At the PBE0-D3(BJ) on r2SCAN+rVV10 geometries level, the reaction Si-H + CH3OH → Si-OCH3 + H2 of one molecule with one Si-H bond in hydrogenated silicon nitride glass (SiN:H, H atomic fraction 20%) represented by Si44N62H26 (local environment of one 1.47 Å bond selected for an energetically low transition state: target Si linked to 1 H and 3 N, outgoing H to 1 Si) (remark: the glass is a bond-switching model) shows a computed E_g(Γ) before the molecule arrives of 5.73 eV, a computed band gap E_g of the simulation cell (Γ point, pre-reactive complex) of 5.88 eV, a computed supercell bandgap at the Γ point in the transition state of 5.78 eV and a computed E_g(Γ) of the product cell of 5.72 eV.
According to r2SCAN+rVV10, the reaction Hf-N + NH3 → Hf-NH2 + H-N of one molecule with one Hf-N bond in vitreous Hf2Si2O5N2 (at one 2.01 Å bond picked for a low transition state and for a low product, with the attacked Hf bonded to 4 O and 2 N, and the leaving N to 2 Si and 1 Hf at angles of 121° and 138° to the bond) (remark: a learned potential made the glass; the attacked bond doesn't fully break) has a computed E_g(Γ) of the product cell of 3.60 eV.
At the PBE0-D3(BJ) on r2SCAN+rVV10 geometries level, the reaction Si-F + HBr → Si-Br + HF of one molecule with one Si-F bond in fluorosilicate glass (SiOF) with 7% F (modelled as Si36F8O68) (at one 1.58 Å bond picked as typical, with the attacked Si bonded to F at 1.58, O at 1.60, O at 1.62 and O at 1.62 Å, and the leaving F to 1 Si) (remark: the glass is a bond-switching model) shows a computed E_g(Γ) before the molecule arrives of 8.41 eV, a computed band gap E_g of the simulation cell (Γ point, pre-reactive complex) of 7.18 eV, a computed supercell bandgap at the Γ point in the transition state of 7.37 eV and a computed E_g(Γ) of the product cell of 7.49 eV.
According to PBE0-D3(BJ) on r2SCAN+rVV10 geometries, the reaction Si-C + HCl → Si-Cl + H-C of one molecule with one Si-C bond in hydrogenated amorphous silicon carbon nitride (SiCN:H) with 39 at.% H (model composition Si36N22C28H54) (one representative site: d(Si–C) = 1.91 Å, attacked Si neighbors 1 N + 3 C, leaving C neighbors 4 Si, ∠Si–C–Si = 99°, 102°, 108° from this bond) (remark: the glass is a bond-switching model; the molecule splits at another bond first) has a computed E_g(Γ) of the product cell of 5.47 eV.
At the PBE0-D3(BJ) on r2SCAN+rVV10 geometries level, the reaction Si-CH3 + HBr → Si-Br + CH4 of one molecule with one Si-CH3 bond in organosilicate glass (SiCOH) with CH3/Si = 2/3 (Si27C18O45H54 model) (attack on Si bonded to 3 O and 1 C, cleaving one typical 1.85 Å bond to C that carries 3 H and 1 Si, at 108°, 112° and 113° to that bond) (remark: the glass is a bond-switching model; a higher saddle may lie on the way) shows a computed supercell bandgap at the Γ point in the transition state of 5.31 eV.
At the PBE0-D3(BJ) on r2SCAN+rVV10 geometries level, the reaction Si-Si + HF → Si-F + H-Si of one molecule with one Si-Si bond in hydrogenated amorphous silicon carbide (a-SiC:H, 42 at.% H, Si40C44H60 cell) (at one 2.49 Å bond picked for a low product, with the attacked Si bonded to 1 H, 2 C and 1 Si, and the leaving Si to 3 C and 1 Si at angles of 98°, 107° and 135° to the bond) (remark: the glass is a bond-switching model) shows a computed E_g(Γ) before the molecule arrives of 4.47 eV, a computed band gap E_g of the simulation cell (Γ point, pre-reactive complex) of 4.46 eV, a computed supercell bandgap at the Γ point in the transition state of 3.80 eV and a computed E_g(Γ) of the product cell of 4.55 eV.
According to r2SCAN+rVV10, the reaction P-O + H2 → P-H + H-O of one molecule with one P-O bond in amorphous phosphosilicate with a 1:8 phosphorus-to-silicon atom ratio (represented by Si32P4O74) (one site chosen for a low-lying TS, bond length 1.58 Å, attacked P neighbors: 4 O, leaving O neighbors: 1 P + 1 Si, P–O–Si angle: 143°) (remark: the glass is a bond-switching model) has a computed E_g(Γ) before the molecule arrives of 5.77 eV, a computed band gap E_g of the simulation cell (Γ point, pre-reactive complex) of 5.82 eV and a computed E_g(Γ) of the product cell of 5.77 eV.
At the PBE0-D3(BJ) on r2SCAN+rVV10 geometries level, the reaction Zn-O + HF → Zn-F + H-O of one molecule with one Zn-O bond in amorphous InGaZnO4 (at one 2.05 Å bond picked for a low transition state, with the attacked Zn bonded to 4 O, and the leaving O to 2 Ga and 2 Zn at angles of 99°, 113° and 126° to the bond) (remark: a learned potential made the glass) shows a computed E_g(Γ) before the molecule arrives of 3.34 eV.
At the PBE0-D3(BJ) on r2SCAN+rVV10 geometries level, the reaction Al-O + NH3 → Al-NH2 + H-O of one molecule with one Al-O bond in vitreous Zr2Al2O7 (at a 1.85 Å scissile bond chosen as representative, where the attacked aluminum has 6 O ligands and the leaving oxygen binds 2 Al and 1 Zr at 111° and 114° to the bond) (remark: a learned potential made the glass; the attacked bond doesn't fully break) shows a computed supercell bandgap at the Γ point in the transition state of 5.99 eV and a computed E_g(Γ) of the product cell of 5.93 eV.
According to r2SCAN+rVV10, the reaction Si-O + HF → Si-F + H-O of one molecule with one Si-O bond in vitreous Si2N2O (a single typical 1.64 Å bond between the attacked Si (bound to 1 O, 3 N) and the leaving O (bound to 2 Si, bond angle 114°)) (remark: a learned potential made the glass) has a computed E_g(Γ) before the molecule arrives of 3.21 eV and a computed band gap E_g of the simulation cell (Γ point, pre-reactive complex) of 3.30 eV.
At the PBE0-D3(BJ) on r2SCAN+rVV10 geometries level, the reaction Si-O + HBr → Si-Br + H-O of one molecule with one Si-O bond in OSG (SiCOH) with one methyl group per Si atom (modeled as Si22C22O33H66) (for a single site chosen for its low-energy product, bond length 1.65 Å, the Si under attack bound to 3 O and 1 C and the departing O to 2 Si at 128° to that bond) (remark: the glass is a bond-switching model) shows a computed E_g(Γ) before the molecule arrives of 7.60 eV, a computed band gap E_g of the simulation cell (Γ point, pre-reactive complex) of 7.66 eV, a computed supercell bandgap at the Γ point in the transition state of 6.68 eV and a computed E_g(Γ) of the product cell of 7.69 eV.
At the PBE0-D3(BJ) on r2SCAN+rVV10 geometries level, the reaction Si-N + NH3 → Si-NH2 + H-N of one molecule with one Si-N bond in amorphous hydrogenated silicon-rich nitride (SiN:H) with 13 atomic percent hydrogen (simulation cell Si52N56H16) (at one 1.75 Å bond picked for a low transition state, with the attacked Si bonded to 3 N and 1 Si, and the leaving N to 1 H and 2 Si at angles of 109° and 123° to the bond) (remark: the glass is a bond-switching model; the attacked bond doesn't fully break) shows a computed supercell bandgap at the Γ point in the transition state of 3.98 eV and a computed E_g(Γ) of the product cell of 3.96 eV.
According to PBE0-D3(BJ) on r2SCAN+rVV10 geometries, the reaction Si-O + H2O → Si-OH + H-O of one molecule with one Si-O bond in organosilicate glass (SiCOH) with CH2 as a quarter of its bridges (modelled as Si32C16O48H32) (at one 1.62 Å bond picked for a low product, with the attacked Si bonded to 4 O, and the leaving O to 2 Si at an angle of 162° to the bond) (remark: the glass is a bond-switching model) has a computed E_g(Γ) before the molecule arrives of 7.01 eV, a computed band gap E_g of the simulation cell (Γ point, pre-reactive complex) of 7.02 eV, a computed supercell bandgap at the Γ point in the transition state of 7.00 eV and a computed E_g(Γ) of the product cell of 7.02 eV.
At the PBE0-D3(BJ) on r2SCAN+rVV10 geometries level, the reaction P=O + HF → P(F)-OH of one molecule with one P=O bond in borophosphosilicate glass with three B and two P to 14 Si (modelled as Si28B6P4O75) (at one 1.45 Å bond picked as typical, with the attacked P bonded to O at 1.45, O at 1.57, O at 1.57 and O at 1.58 Å, and the double bond's O to P at 1.45 Å, the 1st of 2 such) (remark: the glass is a bond-switching model) shows a computed E_g(Γ) before the molecule arrives of 7.81 eV, a computed band gap E_g of the simulation cell (Γ point, pre-reactive complex) of 7.76 eV, a computed supercell bandgap at the Γ point in the transition state of 7.76 eV and a computed E_g(Γ) of the product cell of 7.78 eV.
At the r2SCAN+rVV10 level, the reaction Si-N + HCl → Si-Cl + H-N of one molecule with one Si-N bond in vitreous Si3N4 (one 1.66 Å bond screened for low product energy, nearest neighbours 4 N for the attacked Si and 3 Si for the leaving N, whose remaining bonds lie 113° and 121° from this one) (remark: a learned potential made the glass; the molecule splits at another bond first; the attacked bond doesn't fully break) shows a computed E_g(Γ) of the product cell of 3.56 eV.